Calculated properties

GGA-PBE run on ferroelectric orthorhombic ZrO2 finished: total energy relative to the CaF₂-type structure = -47.18 meV/atom
GGA-PBEsol run on HfO2 (space group P42/nmc) (remark: doubtful: it includes the strain energy of another functional's geometry) finished: total energy relative to the CaF₂-type structure = -22.41 meV/atom